Computed values

[r²SCAN] Ga interstitial in a-Si₄O₅N₂, for q = +2, averaged over cells with only the lowest-energy site of each counted (remark: this method missed its lab check; a learned potential made the glass; charge or spin leaves the guest in some cells): shortest Ga–X distance (X = any atom) = 1.83 Å